Computed values

O_i near the HfO2/GaN(0001) interface, 0.3 Å into the GaN from interface 1, the Ga face, (0001), of GaN against HfO2, bonded to 1 Ga + 1 N at charge 0, bonded to 1 Ga + 2 Hf at charge -2 by HSE (remark: one site in one model; a metastable level; the defect moves or rebonds away from this site; its depth differs with its charge; this method missed its lab check) => thermodynamic charge transition level ε(0/-1) referenced to the GaN valence band maximum 1.87 eV, conduction band minimum of GaN minus the (0/-1) charge transition level 1.34 eV, 0/-1 CTL referenced to the VBM of amorphous HfO2 2.92 eV, depth of the (0/-1) defect level below the conduction band edge of amorphous HfO2 2.63 eV, thermodynamic charge transition level ε(-1/-2) referenced to the GaN valence band maximum 0.53 eV, conduction band minimum of GaN minus the (-1/-2) charge transition level 2.68 eV
near-interface V_Ga-3H complex at Al2SiO5 on GaN(0001), interface 1 (Al2SiO5 on Ga-polar GaN(0001)), 3.5 Å into the GaN by TASK (remark: one site in one model; one charge is only metastable; the same calculation in HSE06 missed its lab check) => thermodynamic charge transition level ε(+1/0) referenced to the GaN valence band maximum -0.04 eV
a Ga vacancy near the interface of SiO2 on the polar faces of GaN, 6.0 Å into the GaN from interface 1, the Ga face, (0001), of GaN against SiO2, at a site bonded to 4 N by TASK (remark: one site in one model; the same calculation in HSE06 missed its lab check) => thermodynamic charge transition level ε(0/-1) referenced to the GaN valence band maximum 0.90 eV
an N vacancy with added 2 H near the interface of Si3N4 on the polar faces of GaN, 6.0 Å into the GaN from interface 2, the N face, (000-1), of GaN against Si3N4 by HISS (remark: one site in one model; the same calculation in HSE06 missed its lab check) => thermodynamic charge transition level ε(+1/-1) referenced to the GaN valence band maximum 3.72 eV
Al2O3/GaN(0001) with F_N near the interface, interface 1 (Al2O3 on Ga-polar GaN(0001)), 4.7 Å into the GaN by r²SCAN (remark: one site in one model; a metastable level in HSE06; the same calculation in HSE06 missed its lab check) => thermodynamic charge transition level ε(+2/+1) referenced to the GaN valence band maximum 2.16 eV, thermodynamic charge transition level ε(+1/0) referenced to the GaN valence band maximum 1.84 eV